Simulation summary

In1 Pd2 Sr1 in P6₃/mmc | r2SCAN-L | electronic DOS in a window of about ±0.2 eV centered on the Fermi energy 0.478 states/eV per atom
Bi1 In2 Li1 S2 in I4̄m2 | LAK | electronic DOS in a window of about ±0.2 eV centered on the Fermi energy 0.128 states/eV per atom
Nb2 Pt1 Ti1 in P4₂/mmc | DFT (PBEsol) | electronic DOS in a window of about ±0.2 eV centered on the Fermi energy 0.736 states/eV per atom | polycrystalline shear modulus in the Voigt-Reuss-Hill approximation 98.08 GPa | E_Hill 254.5 GPa | elastic stiffness constant C11 400.1 GPa | elastic stiffness constant C12 124.2 GPa | elastic stiffness constant C13 112.0 GPa
Al1 Co7 in Fm3̄m, +1.5% uniaxial strain along [001] | HSE06 hybrid DFT | electronic DOS in a window of about ±0.2 eV centered on the Fermi energy 0.349 states/eV per atom | spin polarization near the Fermi level -31.50 % | largest atomic spin magnetic moment 1.792 μB | elastic strain energy 0.670 meV/atom | σ_uniaxial (tensile > 0) 1.247 GPa
Pd1 Pt1 in I4₁/amd | LDA (VWN) | electronic DOS in a window of about ±0.2 eV centered on the Fermi energy 1.993 states/eV per atom | average band velocity magnitude at E_F 2.807 10⁵ m/s
Ba1 Cu1 Ga2 Zn1 in I4̄m2, on the lattice of BaAuZnGa2 | rMS-RPBEl | electronic DOS in a window of about ±0.2 eV centered on the Fermi energy 0.623 states/eV per atom
TiNbMoGa in P4mm | rev-vdW-DF2 | electronic DOS in a window of about ±0.2 eV centered on the Fermi energy 0.447 states/eV per atom | average band velocity magnitude at E_F 3.305 10⁵ m/s
Cu5 Sb1 Y1 in P4/mmm | DFT (PBEsol) | electronic DOS in a window of about ±0.2 eV centered on the Fermi energy 0.509 states/eV per atom